{"formula": "CrV2O3F3", "sg": "Pmn21", "case": "couplings: orders-hse06, transition: Curie, tesla: 5", "xc": "classical Monte Carlo in a field (on HSE06's couplings and r²SCAN+U's moments)", "peak entropy change in 5 T [J/(kg K)]": 11.2, "peak entropy change in 5 T per volume [mJ/(cm³ K)]": 49}